At the DFT-PBEsol level, Ge at the Ga position (Ge(Ga)) in Hf2GaSb3 (P-4m2) (sublattice concentration 1/4) shows an average DOS within approximately ±0.4 eV of the Fermi level of 0.354 states/eV per atom.
At the HSE03 level, C substituting for N (site 1 of 2) in Li4H3ZnN3 (Imm2) (16.7% C) shows a calculated width of the largest electronic gap close to E_F of 1.692 eV, a calculated HOMO-LUMO gap of 0.902 eV, a total spin magnetic moment of the cell of 1 μB and a maximum spin magnetic moment on a single atom of 0.374 μB.
At the DFT-HSE06 level, the (010) surface of Si2N2O (Cmc21) (8.3 Å film) shows an ionization potential (IP) of 7.46 eV.
At the DFT-PBE level, Hg substituting for Al (11-fold site) in Cu2Al3 (P-3m1) (under +1.6% of biaxial strain in the (0001) plane, 1 in 27) (remark: doubtful) shows a substitution energy of 0.42 eV.
According to DFT-PBE, a slab cut parallel to the (100) plane of SrZnPF (about 8 Å thick, with magnesium in place of the outermost zinc) has a calculated minimum vertical band gap of 0.782 eV.
According to HSE06@PBE, the SiSe2(110) surface (I-42d) (slab thickness = 10.6 Å) has a calculated minimum vertical band gap of 2.924 eV.
According to MS2, the TeSe(100) surface (C2) (slab thickness = 16.7 Å) (remark: doubtful: it includes the strain energy of another functional's geometry) has a specific surface energy of 0.44 J m-2.
At the DFT-PBE level, a slab cut parallel to the (010) plane of ScIn2AlN4 (film thickness ~8 Å, plane indexed on the ordered lattice, As replacing the outermost N atoms) shows an electron affinity of 4.41 eV.
At the PBE+D3(BJ) level, Sb2STe2 (R3m) shows a K_0 of 42 GPa.
At the LAK level, the (001) surface of LiI (Fm-3m) (14.8 Å film) (remark: doubtful: it includes the strain energy of another functional's geometry) shows a specific surface energy of 0.09 J m-2.
According to DFT-PBE, the RuIr(10-11) surface (R-3m) (slab thickness = 9.4 Å) has a specific surface energy of 2.74 J m-2.
According to DFT-PBEsol, a neutral Hf vacancy in HfZrO4 (I41/a) (24-atom cell) has an average outward movement of the atoms coordinating the defect site of 0.282 Å and a greatest distance moved by any host atom of 0.375 Å.